Simulation summary

Within r²SCAN, Pd<sub>8</sub>Al<sub>2</sub>Te (palladium aluminum telluride) (space group C2/m) is found to have a stiffness matrix element C<sub>44</sub> of 58.4 GPa, a stiffness matrix element C<sub>55</sub> of 30.2 GPa, a stiffness matrix element C<sub>66</sub> of 59.7 GPa, a stiffness matrix element C<sub>15</sub> of -13.9 GPa, a stiffness matrix element C<sub>25</sub> of 0.6 GPa and a stiffness matrix element C<sub>35</sub> of -0.3 GPa.
Within r²SCAN+U, CaLaCrTiO6 (space group Pc) is found to have a stiffness matrix element C<sub>11</sub> of 328 GPa, a stiffness matrix element C<sub>12</sub> of 135 GPa, a stiffness matrix element C<sub>13</sub> of 130 GPa, a stiffness matrix element C<sub>22</sub> of 304 GPa, a stiffness matrix element C<sub>23</sub> of 111 GPa and a stiffness matrix element C<sub>33</sub> of 335 GPa.